Calculated properties

| formula | symmetry | case | method | remark | net spin moment [μB per atom] | lab value |
|---|---|---|---|---|---|---|
| NiCu | P4/nmm, no. 129 | - | PBE | - | 0.20 | - |
| AgCoGaO3 | Pmn2_1, no. 31 | - | PBE+rVV10L | - | 0.51 | - |
| Ba2SbVO6 | Fm-3m, no. 225 | - | PBEsol | - | 0.20 | - |
| fcc cobalt metal | - | - | optB88-vdW | - | 1.60 | saturation moment per atom 1.7 μB (close-packed cubic) |
| MgCu2O3 | Pmmn | (010) surface, 9.5 Å film | revPBE+D3(BJ) | - | 0.13 | - |
| gadolinium oxyselenide (Gd2O2Se) | P-3m1, no. 164 | (10-11) facet, film thickness 12.0 Å | PBEsol | - | 2.80 | - |
| MnTi2O4 | Fd-3m | - | PBEsol | - | 0.53 | - |
| (110)-oriented B19 TiAu surface | - | film thickness 4.9 Å | PBEsol | - | 0.44 | - |
| PtSn2 | - | (111) film, about 11 Å thick, with Ru for the outermost Sn | PBEsol | - | 0.19 | - |
| (001)-oriented NaMnF4 surface | P2_1/c, no. 14 | film thickness 8.4 Å | PBEsol+U | - | 0.67 | - |
| Ti3Co3SiGe2 | P-6, no. 174 | - | WC | - | 0.05 | - |
| (110)-oriented FeCoNi2 surface | Pmmm, no. 47 | film thickness 8.0 Å | r2SCAN | - | 1.53 | - |
| tripotassium hexafluorocobaltate (K3CoF6) | Fm-3m, no. 225 | - | PBEsol | - | 0.40 | - |
| L10 FeNi | P4/mmm | (110) surface, 5.2 Å film | AM05 | - | 1.74 | - |
| iron dichloride (FeCl2) | R-3m, no. 166 | free-standing 2D crystal, 4-layer | PBE | - | 1.33 | - |
| (110)-oriented VAu4 surface | I4/m, no. 87 | film thickness 9.2 Å | rSCAN | - | 0.54 | - |
| GdY2N3 | P-3m1 | (11-20) surface, 5.2 Å film | PBEsol | - | 1.17 | - |
| nickel tungsten oxide (NiWO4) | P2/c, no. 13 | (001) facet, film thickness 7.4 Å | PBEsol | - | 0.33 | - |
| Ni | - | (111) film, about 10 Å thick, with Fe for the outermost Ni | PBEsol | - | 1.36 | - |
| inverse Heusler Mn2RuSi | F-43m | - | LDA | doubtful | 0.50 | - |
| (11-20)-oriented CoAl3 surface | R-3m, no. 166 | film thickness 8.4 Å | r2SCAN | - | 0.29 | - |
| HfNb2VO8 | Pmmm, no. 47 | - | r2SCAN | - | 0.25 | - |
| (001)-oriented RuCoSi2 surface | P2_1, no. 4 | film thickness 13.7 Å | LDA | - | 0.04 | - |
| CoCuAl2 | P4/mmm | (110) surface, 10.1 Å film | LDA | - | 0.00 | - |